DFT results

* α-cristobalite SiO2(101) with 4.9 single silanols per nm², reaction Zr-O-H* + Hf(NMe2)4 → Zr-O-Hf(NMe2)3* + HNMe2 (next cycle's ligand exchange; following O-H* + ZrCl4 → O-ZrCl3* + HCl and then O-ZrCl3* + H2O → O-ZrCl2(OH)* + HCl and then O-ZrCl2(OH)* + H2O → O-ZrCl(OH)2* + HCl and then O-ZrCl(OH)2* + H2O → O-Zr(OH)3* + HCl; the grafted Zr is bonded to one O and one OH of the surface), 1.63 nm² cell: rev-vdW-DF2//r2SCAN+rVV10 (remark: r2SCAN+rVV10 missed its lab check on barriers; a lower path may exist) activation barrier (from the adsorbed state) 0.09 eV, transition-state energy (relative to the separated reactants) -1.62 eV, reverse barrier (from the adsorbed products) 0.97 eV, overall barrier (largest rise from any state to a later one, desorption included) 1.33 eV